DFT results

Q: What does PBEsol give for Al2PSb (space group P3m1)?
A: The G_VRH is 33.94 GPa, the E_VRH is 86.82 GPa, the C11 is 114.8 GPa, the C12 is 44.09 GPa, the C13 is 33.81 GPa and the C33 is 136.7 GPa.

Task: estimate the HSE06@PBE result for the m-hafnium(IV) oxide(001) surface (13.1 Å thin film).
Answer: ionization potential (IP) 8.3 eV

Q: What does PBEsol+D3 give for InAl2BP4 (space group P3m1) (remark: doubtful: it includes the strain energy of another functional's geometry)?
A: The formation energy from the elements is -0.2 eV atom⁻¹.

Q: What does CHGNet 0.3.0 (machine-learned potential) give for the (100) facet of vanadium(IV) oxide(R) (4.5 Å thin film)?
A: The surface energy per unit area is 0.5 J/m^2.

Task: estimate the PBE result for the theta-aluminum(III) oxide(001) surface (10.9 Å thin film).
Answer: EA 3.8 eV
Experiment gives Al2O3 (amorphous) an electron affinity of 3 eV.

Q: What does HSE06@PBE give for Na2BrF (space group P4/mmm)?
A: The computed max. energy gap near EF is 5.852 eV and the computed occupied-unoccupied gap is 5.852 eV.

Q: What does PBE give for the (100) surface of YSc4N5 (space group C2/m) (18.6 Å film) (remark: doubtful: it includes the strain energy of another functional's geometry)?
A: The surface energy per unit area is 2.9 J/m^2.

Task: estimate the LDA result for the (10-10) surface of VTaC2 (space group R-3m) (4.4 Å film).
Answer: density of states within about 0.2 eV of the Fermi energy 0.729 states/eV per atom

Task: estimate the LDA result for InAlO3 (space group P6_3/mmc).
Answer: computed bandgap energy 2.2 eV

Q: What does PBEsol give for InWO3 (space group Pm-3m)?
A: The D_calc is 9.258 g cm⁻³, the nearest-neighbor distance averaged over all atoms is 2.145 Å, the a is 3.962 Å and the mean In–neighbor distance (3 nearest neighbors) is 2.801 Å.

Task: estimate the PET-OMat-S (machine-learned potential) result for IrCoSi2 (space group P2_1).
Answer: incompressibility 234 GPa

Q: What does vdW-DF-C09 give for the Si5C3(010) surface (space group Cm) (8.0 Å thin film) (remark: doubtful: the cells may differ in a second way, such as a distortion that only some of them made, so their differences needn't come from the stated change)?
A: The density of states within about 0.2 eV of the Fermi energy is 0.087 states/eV per atom.

Task: estimate the PET-OMAD-S (machine-learned potential) result for the Ge2Si(100) surface (space group Imma) (H-capped slab of thickness 5.9 Å).
Answer: excess energy per unit surface area vs. the bulk and free H2 molecules 0.253 J/m^2

Q: What does HSE06 give for a sheet of Zr2TiSnN4Cl4 (space group Fmm2) (1-layer slab)?
A: The ionization potential (IP) is 7.3 eV.

Task: estimate the PBEsol result for Ge3Sn (space group P-3m1).
Answer: volume per atom 26 Å³ per atom

Q: What does PET-OMat-S (machine-learned potential) give for TiTa2Co9 (space group Cmmm)?
A: The G_VRH is 112.3 GPa and the E_VRH is 287.9 GPa.